DFT results

compound; space group; system; theory; remark; result
Al₂SbAs; P4̄m2, tetragonal; Cu dopant on an Al site, alloy with ordered site occupancies; r2SCAN+rVV10 with HSE06 band edges + a polaron self-interaction correction; "spin-orbit coupling matters here, and is left out; less sure for a partly filled d or f shell; may be too deep; this method missed its lab check"; "(-1/-2) thermodynamic transition level above the valence band edge 1.10 eV; (-1/-2) thermodynamic transition level below the conduction band edge 0.23 eV"
Fd-3m diamond doped to a level of 2.8×10²¹/cm³ by replacing 1.56% of its C with Sb; -; neutral dopants in a periodic supercell, undoped r2SCAN lattice parameters, without SOC; r2SCAN; not checked against measurements; "dopant-induced VB edge shift (host-core reference) 0.141 eV; spectral weight retained by the valence band edge 88 %; atom-projected weight of Sb at the valence band edge EV 7.4 %; ΔE_CBM (doped minus undoped, host cores aligned) -0.192 eV; Bloch character retained by the conduction band edge 95 %; atom-projected weight of Sb at the conduction band edge EC 10 %"